The (11-20) surface of SrTiSn3 (P63/mmc) (6.9 Å film) was studied in DFT (PBEsol), where its density of states within about 0.2 eV of the Fermi energy equals 1.033 states/eV per atom.

Within DFT (PBEsol), a (010) surface slab of BaRh2In5 (approximately 8 Å thick, indexed in the unit cell of the ordered structure) is found to have a density of states within about 0.2 eV of the Fermi energy of 0.627 states/eV per atom.

Co4CuAl5 (#123) was studied in r2SCAN+rVV10, where its density of states within about 0.2 eV of the Fermi energy equals 0.365 states/eV per atom.

A (110) surface slab of MgYPt2 (ca. 7 Å thick, outermost magnesium exchanged for aluminum) was studied in BEEF-vdW, where its density of states within about 0.2 eV of the Fermi energy equals 0.359 states/eV per atom.